Computed values

reaction SiH3SiHSiH3* → SiH3SiH* + SiH3* on Mo/Si-terminated tetragonal MoSi2(110) by rev-vdW-DF2 => stretched Si–Si distance of the dissociating bond in the transition state 3.32 Å, imaginary frequency of the transition state (magnitude, rigid slab) 162 cm-1, net adsorbate charge at the transition state from Bader analysis -0.45 e, ZPE correction to Ea,fwd -0.04 eV